Formula; Symmetry; Method; Result
InGaSn₃; P2₁/m; DFT-r2SCAN; "5s orbital population per In atom (occupied states) 1.4; DOS-weighted average of E − EF over occupied In 5s states -4.57 eV; 5p orbital population per In atom (occupied states) 1.6; DOS-weighted average of E − EF over occupied In 5p states -3.76 eV; 4s orbital population per Ga atom (occupied states) 1.3; DOS-weighted average of E − EF over occupied Ga 4s states -5.66 eV"
Ba2ZnGe3; Fmmm; DFT-r2SCAN; "electric field gradient Vzz at Zn 3.73 ×10²¹ V/m²; Zn quadrupolar asymmetry parameter ηQ 0.16; abs(CQ) for Zn 11.0 MHz; highest pure quadrupole resonance frequency of zinc 3.28 MHz"